Compound, Symmetry, System, Method, Remark, Result
Mg2ZrNi9, R-3m, "Hf substituting for Zr, 1 in 4", vdW-DF2, doubtful, spin polarization near the Fermi level -4.13 %; net spin magnetisation per cell 2.24 Bohr magnetons; maximum local spin moment 0.070 Bohr magnetons
SnAsSe3, R3m, -, r2SCAN+D3(BJ), -, density of states within about 0.2 eV of the Fermi energy 0.481 states/eV per atom